Simulation summary

LAK on r²SCAN geometries gives an In atom (bonded to 5 O; to 4 O without the defect; 2.48 Å from the defect) at interstitial H (charge -1; as a hydroxyl; nearest metals In at 2.4 Å, In at 2.5 Å, Ga at 2.6 Å, Zn at 2.7 Å and Zn at 2.8 Å) in amorphous indium gallium zinc oxide with an atomic ratio of In:Ga:Zn = 3:1:2 (remark: such values missed their lab check, which had only other elements; a learned potential made the glass; metals trap two of the electrons, and in HSE06 such forms are almost never as stable as charge +1) a ¹¹⁵In C_Q of 322 MHz.
LAK on r²SCAN geometries gives an O atom (bonded to 1 In, 1 Ga and 1 Zn at 1.83 to 2.10 Å) in a-InGaZnO4 at a low density of 4.75 g/cm³ (melt-quench model no. 2, without defects) (remark: such values missed their lab check; a learned potential made the glass) a ¹⁷O quadrupolar coupling constant C_Q of 3.00 MHz.
rev-vdW-DF2 gives the reaction SiH2Cl2* → SiHCl2* + H* on Si-terminated C54-TiSi2(111) precovered with 3.7 N(CH3)2 per nm² (1.36 nm² cell) (remark: not checked against measurements; an adsorbed state may be short-lived; it may split as it lands; the layer rearranges into a higher form than its reference, and a lower one may exist) a reaction energy for separately adsorbed reactants and products of -0.47 eV.
r²SCAN+rVV10 gives the reaction Si-O + H2O → Si-OH + H-O of one molecule with one Si-O bond in methylated silica glass (SiCOH) with three Si atoms per methyl group (simulation cell Si30C10O55H30) (at one 1.63 Å bond picked for a low product, with the attacked Si bonded to 3 O and 1 C, and the leaving O to 2 Si at an angle of 151° to the bond, at the transition state) (remark: the glass is a bond-switching model) a Bader charge on Si at the site of attack of 3.14 e, a leaving O Bader charge of -1.55 e, a Bader charge of the oxygen from the molecule of -1.41 e and a Bader charge of the transferred hydrogen of 0.65 e.
r²SCAN+rVV10 predicts that one NO molecule in fluorosilicate glass (SiOF) with 7% F (modelled as Si36F8O68) (at one cell's lowest site, centred 2.95 Å from the nearest atom of the undisturbed glass, closest contact N to O 2.88 Å, at rest) (remark: the glass is a bond-switching model; the search can miss sites where the gas takes an electron or reacts) has an ω_harm of the guest (highest mode, fixed host) of 1980 1/cm, a rigid-host harmonic frequency ω of guest mode 2 (in descending order of frequency) of 140 1/cm, a rigid-host harmonic frequency ω of guest mode 3 (in descending order of frequency) of 110 1/cm, a harmonic wavenumber ν̃ of the 4th highest guest mode in a rigid glass matrix of 90 1/cm, a harmonic wavenumber ν̃ of the 5th highest guest mode in a rigid glass matrix of 70 1/cm and a harmonic wavenumber ν̃ of the 6th highest guest mode in a rigid glass matrix of 30 1/cm.
HSE06 gives the Σ11 (441)/(-2-25)[1-10] asymmetric tilt grain boundary in diamond-cubic Si (remark: from thin grains and few k-points, so it can be tenths of an eV off) a calculated forbidden gap of 1.17 eV, a highest occupied level relative to the bulk valence band maximum of -0.03 eV and a lowest empty level relative to the bottom of the bulk conduction band of 0.01 eV.
RPBE ΔSCF on r²SCAN+rVV10 geometries predicts that a C atom (in CO; bonded to O, and to 3 Ru of the surface) of the adsorbed product of the step Ru(dmbd)(CO)3 → Ru(dmbd)(CO)2* + CO* (dmbd = 2,3-dimethylbutadiene) on adsorbate-free Ru(0001) (coverage = 0.99/nm2) (remark: not checked against measurements; the product may have lower forms) has a C 1s core-level shift (work function of the adsorbate-free surface added) with respect to C bound to O and Ru in gaseous Ru(dmbd)(CO)3 of -2.87 eV.
RPBE//rev-vdW-DF2 gives the reaction cyclo[C(CHCH)CHCHCHCH]* + O* → cyclo[C(CHC)CHCHCHCH]* + OH* on Co(0001) (remark: not checked against measurements) a reaction energy for separately adsorbed reactants and products of 0.27 eV.
detailed balance with unit sticking on r²SCAN+rVV10//rev-vdW-DF2 predicts that cyclo[CH(SiI3)CHCHCHCH] adsorbed on Si-terminated hexagonal MoSi2(10-11) (remark: the same calculation in rev-vdW-DF2 missed its lab check on binding energies) has a log₁₀ of the desorption rate coefficient in s⁻¹ at 200 °C of 1.5, a log₁₀ of the desorption rate coefficient in s⁻¹ at 300 °C of 4.7 and a log₁₀ of the desorption rate coefficient in s⁻¹ at 400 °C of 6.9.
DD-PBE0 on HSE06 geometries gives Mg on C's site in C (Fd-3m) (charge 0, spin 1, about C3v symmetry, nucleus: C with 3 C at 1.49 Å and 1 Mg at 1.83 Å, 3.02 Å from the atom with the most spin) an isotropic ¹³C hyperfine coupling constant of -3.01 MHz, a b(¹³C) (where A∥ = a + 2b) of 0.02 MHz and an integrated spin magnetization in the atom's Voronoi volume of 0.000 electrons.
ωB97M-V/C-PCM//B3LYP-D4 predicts that the aqueous oxidation of the Ge-Ge bond of Ge(GeH3)2F-GeH3 (a cluster model of germanium) by HO2⁻ (3 further explicit waters, etchant at 1 mol/L, multistep oxidation) (remark: this method missed its lab check; no saddle was found, so a constrained structure stands in for it; in ωB97M-V/SMD it lies below a neighboring minimum, so is no barrier from that side) has a G(TS1) − G(separated reactants) for Ge–O formation at 25 °C of 23.7 kJ/mol.
harmonic transition-state theory on RPBE//rev-vdW-DF2 gives the reaction CH3OH* → CH3O* + H* on Mo(321) a log₁₀ of the forward rate constant k_f (s⁻¹) at 200 °C of 10.3, a log₁₀ of the forward rate constant k_f (s⁻¹) at 300 °C of 10.8, a log₁₀ of the forward rate constant k_f (s⁻¹) at 400 °C of 11.2, a log10 of the reverse reaction rate per site in s⁻¹ at unit coverages and 300 °C of -4.9 and a log10 of the reactive uptake coefficient per gas-surface collision at T = 300 °C of -1.9.
rev-vdW-DF2//r²SCAN+rVV10 predicts that the reaction Zr(CH3)3* + F* → Zr vacancy + ZrF(CH3)3(g) at a top Zr atom (originally bonded to already come out onto the surface, 6.4 Å from its site, and has 6 F) on fluorine-terminated m-ZrO2(-111) with a F surface density of 18.0 nm⁻² (rebuilt surface, 1.33 nm² simulation cell) (remark: not checked against measurements; the surface has many rebuilt forms, and lower ones may exist; the surface is metastable, as it has a lower form) has an energy required for desorption of the etch product of 1.67 eV.
r2SCAN predicts that the 11 O atoms (those within 4 Å of the defect) at interstitial H (charge -1; as H on metal; nearest metals Zn at 1.7 Å, Zn at 2.1 Å, Ga at 2.5 Å, In at 3.2 Å and Zn at 3.4 Å) in amorphous indium gallium zinc oxide with an atomic ratio of In:Ga:Zn = 1:3:2 (remark: not checked against measurements; a learned potential made the glass; usually not the lowest form at this charge; without the cell's charged background, about 0.2 eV higher per unit of positive charge) has a mean initial-state ΔE_B(O 1s) relative to the same atoms with no defect of -0.08 eV.
HSE06-D3(BJ)//r²SCAN+rVV10 predicts that the etch step (*O)2SiF2 + HCl(g) → (*O)SiClF2 + *OH (HCl breaking the Si-O back bond) on amorphous SiO2 with 4.1 F per nm² (at the Si that starts bonded to F at 1.56, F at 1.58, O at 1.60 and O at 1.61 Å, whose 1.61 Å bond breaks, 1.45 nm² cell) (remark: not checked against measurements; one patch of a glass that a learned potential made; one site of one small amorphous model; the surface is metastable, as it has a lower form) has an adsorption energy ΔE_ads of the unreacted species (more negative = more strongly bound) of -0.31 eV, a product energy relative to the separated reactants of 0.19 eV and a reaction energy from separated reactants to product at the most favorable site found of 0.07 eV.
r²SCAN + T-matrix and Boltzmann transport gives the In vacancy in cubic indium arsenide (F-43m, cubic) (q = -3, no scattering by free electrons or holes) (remark: this method missed its lab check on dopants that give free carriers; the defect's scattering is probably a little low; the host's gap nearly or wholly closes in this functional; a lower structure may have been missed; this charge state may not be the stable one) a number density of defects degrading the 300 K lattice thermal conductivity by 10% of 3e+18 cm^-3 and a number density of defects degrading the 300 K lattice thermal conductivity by 50% of 4.4e+19 cm^-3.
ωB97M-V//ωB97X-D3(BJ) gives the gas-phase dissociation Mo(MeCp)(CO)2⁻ → Mo(CO)2 + MeCp⁻ (remark: not checked against measurements; a ground state's spin is unsure) a 0 K dissociation energy of 4.28 eV.
r2SCAN gives an In atom (bonded to 5 O; 2.82 Å from the defect) at interstitial H (charge -1; as H on metal; nearest metals Zn at 1.7 Å, In at 2.0 Å, In at 2.8 Å, In at 3.0 Å and Zn at 3.1 Å) in amorphous indium gallium zinc oxide with an atomic ratio of In:Ga:Zn = 5:1:6 (remark: such values missed their lab check, which had only other elements; a learned potential made the glass; usually not the lowest form at this charge) a ¹¹⁵In C_Q of -150 MHz and an electric field gradient asymmetry parameter of 0.56.
r²SCAN on HSE06 geometries predicts that C on N's site next to a vacancy of N in wurtzite AlN (P63mc) (charge +3, spin 1/2, about Cs symmetry, nucleus: Al with 2 N at 1.80 Å and 1 C at 1.89 Å, 1.89 Å from the atom with the most spin) has an aluminum-27 nuclear quadrupole coupling eQV_zz/h of 30.8 MHz and an integrated spin magnetization in the atom's Voronoi volume of -0.007 electrons.
scalar-relativistic LDA gives a single gas-phase pair of neutral Sc and Ta atoms (spin-polarized (unrestricted), lowest state found) (remark: unlike r2SCAN's) a net number of unpaired electrons at 1.3 Å of 2, a net number of unpaired electrons at 1.4 Å of 2, a net number of unpaired electrons at 1.5 Å of 2 and a net number of unpaired electrons at 1.6 Å of 2.
CCSD(T)//ωB97X-D3(BJ) predicts that gaseous AlHMe2 (name: hydridodimethylaluminium (DMAH)) (remark: not checked against measurements; the ion is at best metastable) has an EA_ad of 0.04 eV and a vertical electron detachment energy of the anion of 0.70 eV.
r²SCAN ΔSCF gives C on Si's site next to P on Si's site in β-Si3N4 (P63/m) (charge +1, atom: P with 4 N at 1.55 to 1.69 Å, part of the defect) (remark: such values missed their lab check, which had only other elements) a P 2p XPS chemical shift vs. P on the Si site (q = +1) of -1.06 eV, an initial-state component of the P 2p XPS chemical shift, referenced to phosphorus substituting for silicon in the +1 charge state of -1.08 eV and a core-hole screening contribution to the P 2p binding-energy shift with respect to substitutional P_Si with charge +1 of 0.02 eV.
HSE06//r²SCAN+rVV10 predicts that a rearranged form of amorphous Al2O3 with OH, after replacing 1.8 OH per nm² by Br (1.11 nm² cell) (remark: a rebuilt layer, which a real surface needn't reach; one patch of a glass that a learned potential made) has a HOMO level of the slab's upper half relative to vacuum of -7.99 eV and a local LUMO energy in the slab's upper half (vacuum level as zero) of -2.05 eV.
r²SCAN+rVV10 gives (0001)-oriented wurtzite Al0.67Sc0.33N between shorted (110)-oriented tungsten electrodes (6 cation planes thick, ordered alloy with zigzag chains of the rarer cation, bcc W strained to fit the film, abrupt single-domain model, planes counted from the interface that the polarization points away from) (remark: not checked against measurements) an average Bader charge of the cations in cation plane 1 of 2.18 e, an average Bader charge of the cations in cation plane 2 of 2.22 e, an average Bader charge of the cations in cation plane 3 of 2.22 e, an average Bader charge of the cations in cation plane 4 of 2.22 e, an average Bader charge of the cations in cation plane 5 of 2.22 e and an average Bader charge of the cations in cation plane 6 of 2.08 e.